Computed values

PET-MAD-S 1.6 (machine-learned potential) predicts that La3Tl2Ga [P-3m1] has a bulk modulus of 48 GPa.

DFT (PBEsol) gives GaIn₃Sb₄ [I-42m, No. 121] a bulk modulus of 45 GPa.

SevenNet-0 (machine-learned potential) predicts that Bi₂BaS₃O₃ [Cm, No. 8] has a bulk modulus of 46 GPa.

MACE-MPA-0 (machine-learned potential) gives LiIBr₂ [P6₃/mmc, No. 194] a bulk modulus of 23 GPa.

hybrid DFT (HSE06) gives AlGaCu [F-43m, No. 216] a bulk modulus of 92 GPa.

DFT (PBEsol) gives ZnNi4AlP [P4/mmm] a bulk modulus of 184 GPa.

DFT (PBEsol) predicts that MoZrSi₄C₆ [Pmm2, No. 25] has a bulk modulus of 208 GPa.

PET-OMat-S (machine-learned potential) predicts that AlCdIr₂ [P4/mmm, No. 123] has a bulk modulus of 182 GPa.